Calculated properties

Q: What does LC-ωPBE-D3(BJ)/SMD//B3LYP-D4 give for the GeH(OH)$_{2}$-SiH$_{3}$ + H$_{2}$O$_{2}$ reaction in water (Ge–Si bond oxidation, cluster model of SiGe) (stepwise oxidation mechanism, 3 additional explicit waters, etchant concentration 1 mol/L) (remark: this method missed its lab check)?
A: The ΔG(IM1) vs. separated reactants (bond intact, 25 °C) is 99.4 kJ mol⁻¹.

Task: estimate the r2SCAN-D4/SMD//B3LYP-D4 result for F⁻-induced Si–Si bond scission in the silicon model cluster SiF$_{3}$–SiH$_{2}$SiH$_{3}$ in water (3 additional explicit water molecules, 1 M etchant, associative mechanism) (remark: this method missed its lab check).
Answer: Gibbs energy change from the separated reactants to the first intermediate (adduct) at 25 °C -28.1 kJ mol⁻¹, G(TS2) − ΣG(isolated reactants) for the Si–O bond-forming step at 25 °C -6.5 kJ mol⁻¹, relative Gibbs energy of the adduct INT2 (25 °C, separated reactants as zero) -14.3 kJ mol⁻¹, TS3 Gibbs energy relative to the reactant asymptote, Si-Si bond rupture, 25 °C 34.2 kJ mol⁻¹, Gibbs free energy of intermediate 3 (bond cleaved, new group on the central atom) relative to the separated reactants at 25 °C 7.9 kJ mol⁻¹ and free energy of TS4 (2 hydrogen transfers) relative to the isolated reactants at 25 °C 7.1 kJ mol⁻¹

Task: estimate the ωB97M-V/C-PCM//B3LYP-D4 result for the aqueous cleavage of the Si-N bond of SiF3-NHSiH3 (a cluster model of silicon nitride) by water (helped by H3PO4) (3 further explicit waters, etchant at 1 mol/L, associative path) (remark: this method missed its lab check).
Answer: Gibbs energy change from the separated reactants to the first intermediate (adduct) at 25 °C 2.9 kJ mol⁻¹

Q: What does ωB97M-V/SMD//B3LYP-D4 give for the aqueous cleavage of the Ga-P bond of Ga(OH)2(H2O)-PH2 (a cluster model of GaP) by HF (4 further explicit waters, etchant at 1 mol/L, a path on which the metal first binds the new group) (remark: this method missed its lab check; includes the metal's uptake of water; the metal may hold too few waters)?
A: The free energy of the first intermediate with respect to the isolated reactants, bond intact and no new non-aqua group on the metal, 25 °C is 2.7 kJ mol⁻¹.

Q: What does LC-ωPBE-D3(BJ)/SMD//B3LYP-D4 give for the aqueous cleavage of the Sn-O bond of Sn(OH)3-OZn(OH)(H2O)2 (a cluster model of an oxide of In, Ga, Zn or Sn, such as IGZO or ITO) by H3PO4 (3 further explicit waters, etchant at 1 mol/L, a path on which the metal first binds the new group) (remark: this method missed its lab check; includes the metal's uptake of water; the metal may hold too few waters; forms with a further bridge, which can be much lower, were left out)?
A: The Gibbs free energy at 25 °C of intermediate Int1 (after the metal binds a new ligand other than water, before bond cleavage) referenced to the infinitely separated reactants is -160.7 kJ mol⁻¹, the Gibbs free energy change at 25 °C from the separated reactants to the second intermediate, with the bond intact and a new non-water ligand on the metal center is -126.8 kJ mol⁻¹, the free energy of the third transition state (Sn-O bond breaking) with respect to the isolated reactants at 25 °C is -113.6 kJ mol⁻¹ and the G$_{rel}$ of the product complex (25 °C, reference: infinitely separated reactants) is -136.9 kJ mol⁻¹.

Q: What does r2SCAN-D4/SMD//B3LYP-D4 give for the aqueous cleavage of the Si-As bond of SiF3-AsH2 (a cluster model of arsenic-doped silicon) by F⁻ (3 additional explicit water molecules, 1 M etchant, associative mechanism) (remark: this method missed its lab check)?
A: The Gibbs energy change from the separated reactants to the first intermediate (adduct) at 25 °C is -20.5 kJ mol⁻¹, the G(TS2) − ΣG(isolated reactants) for the Si–O bond-forming step at 25 °C is 0.4 kJ mol⁻¹, the relative Gibbs energy of the adduct INT2 (25 °C, separated reactants as zero) is -11.1 kJ mol⁻¹, the ΔG of TS3 vs. separated reactants (Si-As bond breaking, 2 H transfers, 25 °C) is 20.6 kJ mol⁻¹ and the G$_{rel}$ of the product complex (25 °C, reference: infinitely separated reactants) is -101.6 kJ mol⁻¹.

Task: estimate the ωB97M-V/SMD//B3LYP-D4 result for the aqueous cleavage of the Si-F bond of Si(OH)3-F by water (helped by H3PO4) (3 further explicit waters, etchant at 1 mol/L, associative path) (remark: this method missed its lab check).
Answer: Gibbs energy change from the separated reactants to the first intermediate (adduct) at 25 °C 39.5 kJ mol⁻¹ and G$_{rel}$ of the product complex (25 °C, reference: infinitely separated reactants) 34.2 kJ mol⁻¹